First-principles data

1. CsBiSe2 in R-3m, Sn substituting for Bi, 1 in 7: DFT-r2SCAN total spin magnetic moment of the cell 1 Bohr magnetons, largest local magnetic moment (spin contribution) 0.211 Bohr magnetons
2. Ta2CrSe4Te2 in P3m1, Cl substituting for Se (site 4 of 4), 6.25% Cl: DFT-PBEsol (remark: doubtful: the cells may be in different spin or electronic states, so their differences needn't come from the stated change) total spin magnetic moment of the cell 0.000 Bohr magnetons
3. Cu2PdGeSe4 in I-42m: PBEsol+DMFT maximum PM-phase persistent d-shell moment 0.180 Bohr magnetons, maximum instantaneous local moment of a d shell 0.852 Bohr magnetons
4. tetragonal La5Ag2In in I4/mcm, #140, neutral lanthanum interstitial (La_i), periodic cell with 32 atoms: DFT-PBEsol N(E) within ~0.4 eV of EF 1.218 states/eV per atom
5. tetragonal LiBr in P4_2/mnm, #136, sulfur-for-bromine substitution (SBr), substitution level 1/16: BEEF-vdW total spin magnetic moment of the cell 0.999 Bohr magnetons, largest local magnetic moment (spin contribution) 0.509 Bohr magnetons
6. V2WSi6 in C222, (001) surface, 6.4 Å film: DFT-PBEsol workfunction 4.22 eV
7. hexagonal La3Rh2NiSn3 (10-10) in P-62m, #189, d_slab = 6.5 Å: DFT (LDA) N(E) within ~0.2 eV of EF 0.658 states/eV per atom
8. tetragonal Ba2Ga7Sn in P-4m2, #115, neutral vacancy on the gallium sublattice (VGa) (site 3 of 5), periodic cell with 30 atoms: DFT-r2SCAN average outward relaxation of the first-neighbor shell around the defect 0.166 Å, largest displacement of a host atom 0.195 Å
9. Mo6Cr7 in R-3m, (10-11) surface, 4.1 Å film: DFT-r2SCAN (remark: doubtful) N(E) within ~0.2 eV of EF 1.064 states/eV per atom, spin polarization near EF 24.77 %, largest local magnetic moment (spin contribution) 3.447 Bohr magnetons
10. orthorhombic SnPtO4 (100) in Cmmm, #65, d_slab = 6.5 Å: DFT-PBEsol EA 6.25 eV
11. tetragonal Hf2ZrAl in P4/mmm, #123, neutral hafnium-on-zirconium antisite defect (HfZr), periodic cell with 32 atoms: DFT-r2SCAN average outward relaxation of the first-neighbor shell around the defect -0.009 Å, largest displacement of a host atom 0.009 Å
12. LaIrAl3, (100)-oriented slab, approx. thickness 9 Å, Ga instead of the outermost Al: rev-vdW-DF2 (remark: doubtful) N(E) within ~0.2 eV of EF 0.594 states/eV per atom